crystal  symmetry  case  functional  remark  result
intermediate minimum on the potential energy surface for the gas-phase ligand exchange TaHCl$_{4}$ + BH$_{3}$ → TaH$_{2}$Cl$_{3}$ + BH$_{2}$Cl  -  on the singlet surface, new bonds made with the old ones still present  PBE0-D3(BJ)//ωB97X-D3(BJ)  not checked against measurements  enthalpy change from the free reactants at 298 K -96.4 kJ mol⁻¹
initially bare InP(110) surface at HCl coverage of 8.2 nm⁻²  -  reaction HCl(g) → HCl(surface, split or whole), simulation cell with a 1.47 nm² cross-section parallel to the surface  rev-vdW-DF2//r2SCAN+rVV10  r2SCAN+rVV10 missed its lab check on metals; a rebuilt layer, which a real surface needn't reach  mean ΔE$_{rxn}$ from 6.1 nm⁻² up to this coverage -0.73 eV
the second intermediate in the aqueous cleavage of the Si-C bond of Si(OH)3-CH3 (a cluster model of a low-k organosilicate) by acid hydrolysis with H3O⁺  -  1 further explicit water, etchant at 1 mol/L, dissociative path; at this point: with the bond broken and nothing in its place  B3LYP-D4/C-PCM  -  internuclear distance of the scissile Si–C bond to the leaving group 3.043 Å
the aqueous oxidation of the Si-Si bond of SiHF2-SiH3 (a cluster model of silicon) by peracetic acid with HF  -  3 further explicit waters, etchant at 1 mol/L, its parts already together, multistep oxidation  ωB97M-V/SMD//B3LYP-D4  this method missed its lab check  largest free energy barrier at 25 °C measured from the reactants or any preceding minimum 55.5 kJ mol⁻¹; log10 of the Eyring rate constant per bond (s⁻¹) at 25 °C and 1 M preassociated etchant 3.1
gaseous HfCp2H2  -  name: bis(cyclopentadienyl)dihydridohafnium  binary-encounter-Bethe (BEB) theory on G0W0 levels//ωB97X-D3(BJ)  not checked against measurements  total electron ionization (EI) cross-section maximum 29.8 Å²; electron energy at the peak of the ionisation cross section 69 eV
displacement of 2 H$_{2}$O from aqueous [Mn(H$_{2}$O)$_{6}$]³⁺ by one C$_{5}$H$_{7}$O$_{2}$⁻ anion to form [Mn(C$_{5}$H$_{7}$O$_{2}$)(H$_{2}$O)$_{4}$]²⁺  -  ligand, in any protonation state: acetylacetonate  PBE0-D3(BJ)/SMD//B3LYP-D4 with no outer waters  the same calculation in ωB97M-V/SMD missed its lab check; the method's mean absolute error on like measurements is 10.0 log units  lg K for complex formation at 25 °C 34.1
wurtzite ZnO  P63mc  Cu on Zn's site next to interstitial H, net spin 1 μB at charge +1 and 0 μB at charge 0  DFT-r2SCAN  such energies were too low in their lab check  vertical photoionisation energy for electron release from charge state 0 1.25 eV
V_Ga near the Al$_{2}$SiO$_{5}$/(0001)-oriented GaN interface  -  3.5 Å into GaN from interface 1, Ga-polarity (0001) face of GaN touching Al$_{2}$SiO$_{5}$, 4 bonds to N  DFT-HSE06  one site in one model; shallow levels aren't counted; the defect moves or rebonds away from this site; includes a wider rearrangement of the stack  equilibrium trap charge state with the Fermi level at E$_{v}$ of GaN 4 e; lowest-energy charge state with the Fermi level at the GaN CBM -3 e
reaction Co(iPr-amd)2(g) + 2 SiH3CH3(g) → CoSi2(s) + 2 CH3CH(CH3)NCCH2(g) + 2 CH3CN(g) + 2 C2H4(g) + 7 H2(g)  -  iPr-amd: N,N'-diisopropylacetamidinate  r2SCAN+rVV10//rev-vdW-DF2  this method missed its lab check, putting depositions too far uphill  ΔE$_{elec}$ of reaction 7.97 eV; Gibbs free energy of reaction at 200 °C and 1 bar partial pressure of each gas -0.17 eV; Gibbs free energy of reaction at 300 °C and 1 bar partial pressure of each gas -1.58 eV; Gibbs free energy of reaction at 400 °C and 1 bar partial pressure of each gas -3.00 eV
fluorine transfer to the surface (NbF$_{5}$* → NbF$_{4}$* + F*) on Si-terminated NbSi$_{2}$(10$\bar{1}$2) with an initial Si adatom density of 13.7 nm⁻²  -  1.53 nm² of surface per periodic cell  harmonic transition-state theory on RPBE//rev-vdW-DF2  the layer has a lower arrangement that the search missed; may be too fast, as any rise to the separated fragments isn't counted  log₁₀ of the surface reaction probability per collision from the gas phase at 300 °C -2.3
LiNbO3-type LiTaO$_{3}$  -  lithium-site rhodium  DFT-HSE06  less sure for a partly filled d or f shell; the host's gap is unsure  transition level (4+/3+) above E$_{v}$ 0.93 eV; transition level (4+/3+) below E$_{c}$ 4.50 eV; triple donor level (3+/2+) above E$_{v}$ 1.38 eV; triple donor level (3+/2+) below E$_{c}$ 4.05 eV; transition level (0/2−) above E$_{v}$ 4.63 eV; transition level (0/2−) below E$_{c}$ 0.80 eV
hydroxylated α-Al$_{2}$O$_{3}$(0001) (15.3 bridging OH/nm²)  -  band of the rock of CH3 bonded to C (mixed with the bend of OH bonded to two Al; 5 modes per cell) at the reacting site after the step Ru(dmbd)(CO)3 → Ru(dmbd)(CO)2* + CO (dmbd = 2,3-dimethylbutadiene), cell covering 1.4 square nanometres  rev-vdW-DF2  such values missed their lab check in r2SCAN+rVV10; the product may have lower forms  mean harmonic wavenumber weighted by IR intensity 987 cm-1
InGaZnO$_{4}$ with an amorphous structure  -  O atom (neighbours Ga at 1.86 Å (which has 4 O), Zn at 2.05 Å (5 O), Zn at 2.06 Å (4 O), In at 2.20 Å (5 O); 2.38 Å from the defect) at an O vacancy with one H 2.7 Å away (charge -1; as H on metal; the missing O was bonded to 1 In and 2 Zn; the metals nearest to the vacant site are Zn at 1.2 Å, Zn at 1.8 Å, In at 2.3 Å, Ga at 2.9 Å and Ga at 2.9 Å)  DFT-r2SCAN  such values missed their lab check; a learned potential made the glass; metals trap two of the electrons, and in HSE06 such forms are almost never as stable as charge +1; the sign means little, as η is near 1  oxygen-17 quadrupolar coupling C_Q 1.22 MHz; electric-field-gradient (EFG) asymmetry η 0.85
loss of H⁺ from [Mg(C$_{5}$H$_{7}$O$_{2}$)(H$_{2}$O)$_{4}$]⁺ to give [Mg(C$_{5}$H$_{7}$O$_{2}$)(OH)(H$_{2}$O)$_{3}$] in water  -  ligand, in any protonation state: acetylacetonate  PBE0-D3(BJ)/SMD//B3LYP-D4 with 12 explicit outer waters  the same calculation in ωB97M-V/SMD missed its lab check; the method's mean absolute error on like measurements is 2.2 log units  acid ionization constant (pK_a) at 25 °C 8.2
a free-standing (100) film of 6 cation layers cut from polar orthorhombic (Pca21) ZrO2  -  polar axis c, 1×2 cell, bare, doped with 1 Zn for Zr and 1 O vacancy per 51 Å² cell, dopants in the second cation layer  r2SCAN on r2SCAN+rVV10 geometries  not checked against measurements  ΔE$_{sol}$ for host + wurtzite ZnO → doped host + monoclinic ZrO$_{2}$ 1.037 eV per Zn; dopant-induced shift in the vacuum-level step ΔE$_{vac}$ (dopant side minus far side) 0.19 eV
clean (001) facet of m-WO$_{3}$  -  band of the antisymmetric Mo-O stretch of O bonded to Mo and W (mixed with the W-O stretch of O bonded to Mo and W; one mode per cell) at the reacting site after the step MoO2Cl2 → MoO2Cl* + Cl*, cell covering 1.1 square nanometres  rev-vdW-DF2  such values missed their lab check in r2SCAN+rVV10; the product may have lower forms; less sure, as it couples to atoms that were held  harmonic frequency ω 769 cm-1
wurtzite GaN  -  defect pair of gallium-site cadmium and a vacant gallium site, total spin moment of 2 μB in the -2 charge state and 1 μB in the -3 charge state  DFT-r2SCAN  the pair isn't bound at some charges; such values missed their lab check  FWHM at 0 K of the luminescence from hole capture by a centre of charge -3 0.30 eV
Ir  No. 225  vanadium atoms randomly occupying iridium lattice sites, 12.0 defects per 100 lattice sites  r2SCAN on PBEsol geometries  -  density of states at the Fermi level 0.80 states/(eV atom)
beta-Ga$_{2}$O$_{3}$  -  gallium-site molybdenum, charge +1, spin 1, on the Ga site with 6 O at a mean 2.00 Å, about C1 symmetry, nucleus: O with 2 Ga at 1.84 to 1.96 Å and 1 Mo at 2.03 Å, 2.03 Å from the atom with the most spin  r2SCAN on HSE06 geometries  -  oxygen-17 quadrupole coupling constant (QCC) 4.53 MHz; N↑ − N↓ in the atom's Voronoi cell 0.099 electrons
amorphous In-Ga-Zn-O (In:Ga:Zn = 10:1:1)  -  In atom (bonded to 6 O; to 5 O without the defect; 3.16 Å from the defect) at interstitial H (charge -1; as a hydroxyl; nearest metals Ga at 2.7 Å, Zn at 2.7 Å, In at 2.8 Å, In at 3.0 Å and In at 3.2 Å)  DFT-r2SCAN  not checked against measurements; a learned potential made the glass; it may ionize in a larger cell; metals trap two of the electrons, and in HSE06 such forms are almost never as stable as charge +1; includes a lasting rearrangement of the glass; without the cell's charged background, about 0.2 eV higher per unit of positive charge; with the core hole its sign may differ  In 1s binding energy shift in the initial-state approximation, relative to the In mean in the pristine film -0.34 eV; initial-state In 1s core-level binding energy shift relative to the same atom in the defect-free structure -0.08 eV
reaction Co(iPr-dad)2* → Co(iPr-dad)* + iPr-dad* on Co/Si-terminated CoSi(100) precovered with 15.4 Si per nm²  -  1.56 nm² cell, iPr-dad: 1,4-diisopropyl-1,4-diazabutadiene  harmonic transition-state theory on RPBE//rev-vdW-DF2  the barrier may be far too high, as the path may not begin at the reactant's lowest pose; the surface itself rearranges; the layer is metastable; only an estimate, as no saddle converged  log₁₀ of the surface reaction probability per collision from the gas phase at 300 °C -20.3
Lu7Pd2Te2  Imm2  r2SCAN structure, axes a < c < b  LAK  -  G/A (ballistic) across (001) 0.136 ×10¹⁵ S/m²; G/A (ballistic) across (100) 0.459 ×10¹⁵ S/m²; G/A (ballistic) across (010) 0.105 ×10¹⁵ S/m²; G/A (ballistic) across (110) 0.445 ×10¹⁵ S/m²; G/A (ballistic) across (101) 0.426 ×10¹⁵ S/m²; G/A (ballistic) across (011) 0.132 ×10¹⁵ S/m²
pristine (001) facet of m-ZrO$_{2}$  -  C atom (in C5H7O2; bonded to 3 H and C; one of 2 alike) of reacted acetylacetone (enol) (split into C5H7O2 (on Zr) and H (on O)), at a coverage of 0.93/nm²  HSE06 ΔSCF on r2SCAN+rVV10 geometries  its lab check passed, but had no case like this; the surface is metastable, as it has a lower form; other products may be lower  E$_{B}$(C 1s) (adsorbate-free surface E$_{vac}$ = 0, calibrated to one experimental line) 290.86 eV
silanol-terminated SiO$_{2}$ (α-cristobalite, (101) face) with 4.9 single ≡Si–OH sites per nm²  -  C atom (in CH3O3Zn; bonded to 3 H and O) of the adsorbed product of the step O-ZnMe* + O3 → O-Zn(OOOMe)* (earlier: ZnMe2 binds at O-H and loses Me as CH4), at a coverage of 0.61/nm²  PBEsol ΔSCF on r2SCAN+rVV10 geometries  not checked against measurements; the product may have lower forms  core-level C 1s binding-energy shift (relative to C bonded to 3 H and Zn in gaseous ZnMe2) 2.71 eV